1. Na2K2CsH5 (space group C2/m): DFT-r2SCAN average distance between K and its 6 nearest neighbours 2.755 angstrom, average distance between Na and its 6 nearest neighbours 2.683 angstrom
2. GaK2Cs2I5 (space group C2): DFT-PBEsol average distance between K and its 6 nearest neighbours 3.585 angstrom, average distance between Cs and its 6 nearest neighbours 3.718 angstrom
3. CsKPb2O3 (space group C2): DFT-r2SCAN average distance between K and its 6 nearest neighbours 2.953 angstrom, average distance between Cs and its 6 nearest neighbours 3.133 angstrom
4. K4CsH5 (space group C2/m): DFT-r2SCAN average distance between K and its 6 nearest neighbours 2.872 angstrom
5. NaKTl2Br4 (space group Cmmm): DFT-r2SCAN average distance between K and its 6 nearest neighbours 3.387 angstrom
6. RbK4F5 (space group C2/m): DFT-r2SCAN average distance between K and its 6 nearest neighbours 2.674 angstrom
7. RbCs3KF5 (space group Cm): DFT-r2SCAN average distance between K and its 6 nearest neighbours 2.759 angstrom, average distance between Cs and its 6 nearest neighbours 2.973 angstrom